Simulation summary

According to r2SCAN meta-GGA, BaCd<sub>2</sub>Ge<sub>2</sub> (I4/mmm) has an imaginary part of the interband dielectric function at 3 eV of 16 and an imaginary part of the interband dielectric function at 5 eV of 6.6.
According to r²SCAN+rVV10, NaCeSe4 (P4/nbm) has a 5d-projected electron count per Ce site in the occupied bands of 1.9, a 4f-projected electron count per Ce site in the occupied bands of 1.2, a Ce 4f-band center vs. VBM (occupied states) of -0.38 eV, a 4p-projected electron count per Se site in the occupied bands of 4.4 and a Se 4p-band center vs. VBM (occupied states) of -3.28 eV.
At the r2SCAN meta-GGA level, CrPd6Cu2 (C2/m) shows a d<sub>NN</sub>(Cr–Pd) of 2.59 angstrom and a d<sub>NN</sub>(Pd–Cu) of 2.65 angstrom.
According to r2SCAN meta-GGA, CaIrPdGe2 (I-4m2) has a modulus of elasticity in shear of 38.5 GPa, a Young modulus of 103 GPa, a Poisson's ratio of 0.34, a density of 8.80 g/cm3, a bulk modulus of elasticity of 106 GPa and an elastic anisotropy (universal index) of 0.94.
According to r²SCAN+rVV10 shifted to the HSE06 gap, Li<sub>2</sub>BaBr<sub>4</sub> (I-42d) has a photon energy hν at the 1 per micron onset of direct absorption of 5.87 eV, a computed onset–gap separation (E<sub>onset</sub> − E<sub>gap</sub>) of 0.10 eV, a photon energy hν at the 10 per micron onset of direct absorption of 6.58 eV, a direct absorption coefficient at 589 nm of 0.00 per μm and an ideal solar cell efficiency for a 0.5 μm thick absorber with direct absorption only of 0.0 %.
At the r2SCAN meta-GGA level, SrPd<sub>4</sub>Cu<sub>2</sub>Ga (R-3m) shows a 4d-projected electron count per Pd site in the occupied bands of 9.5, an occupied Pd 4d band center relative to the Fermi level of -3.05 eV, a 3d-projected electron count per Cu site in the occupied bands of 9.8, an occupied Cu 3d band center relative to the Fermi level of -2.41 eV, a 4s-projected electron count per Ga site in the occupied bands of 1.2 and an occupied Ga 4s band center relative to the Fermi level of -7.12 eV.
At the r²SCAN+rVV10 level, Be(NH<sub>3</sub>)<sub>2</sub>F<sub>2</sub> (P2<sub>1</sub>/c) shows a volume of 7.4 Å³/atom.
At the r²SCAN+rVV10 level, C<sub>9</sub>H<sub>9</sub>BrCuN<sub>5</sub> (P-1) shows a 3d-projected electron count per Cu site in the occupied bands of 9.6, a Cu 3d-band center vs. VBM (occupied states) of -1.05 eV, a 2p-projected electron count per C site in the occupied bands of 2.8, a C 2p-band center vs. VBM (occupied states) of -5.52 eV, a 2p-projected electron count per N site in the occupied bands of 3.1 and a N 2p-band center vs. VBM (occupied states) of -4.86 eV.
At the r²SCAN+U shifted to the HSE06 gap level, MnFeV<sub>4</sub>O<sub>12</sub> (C2) shows a refractive index at 589 nm at 10° to the c axis of 2.26, a refractive index n for 589 nm light polarised nearly normal to the b–c plane of 2.48 and an index of refraction along b at a wavelength of 589 nm of 2.63.
At the r2SCAN meta-GGA level, HfTa<sub>2</sub>Mn<sub>9</sub> (R-3m) shows a magnetic moment per atom of 0.00 Bohr magnetons per atom.
According to r²SCAN+rVV10, C<sub>2</sub>H<sub>10</sub>F<sub>7</sub>N<sub>2</sub>Ta (C2/c) has an atomization energy per atom with SOC of 4.35 eV/atom.
According to r²SCAN+rVV10, Sr4RhBr3 (P2/c) has a d<sub>NN</sub>(Sr–Rh) of 2.84 angstrom and a d<sub>NN</sub>(Sr–Br) of 3.11 angstrom.
According to r2SCAN meta-GGA, La<sub>2</sub>Pt<sub>5</sub>Al<sub>3</sub> (Ibam) has an average QTAIM charge of La of 1.66 e, an average QTAIM charge of Pt of -1.81 e and an average QTAIM charge of Al of 1.91 e.
At the r²SCAN+rVV10 shifted to the HSE06 gap level, Bi<sub>2</sub>CuPaS<sub>6</sub> (R3) shows a static refractive index n(0) of 3.01, a high-frequency dielectric constant of 9.03, a 589 nm refractive index of 3.51, a birefringence Δn at long wavelengths of 0.187, a birefringence at 589 nm of 0.279 and a photon energy hν at the 1 per micron onset of direct absorption of 2.35 eV.
At the r2SCAN meta-GGA level, Zr3Co2Zn3 (P-62m) shows a formation energy per atom of -0.27 eV/atom.
At the r2SCAN meta-GGA level, HfZrRu<sub>2</sub> (Fm-3m) shows an average volume of hafnium atoms by Bader partitioning of 13.1 Å³, an average volume of zirconium atoms by Bader partitioning of 12.8 Å³ and an average volume of ruthenium atoms by Bader partitioning of 21.2 Å³.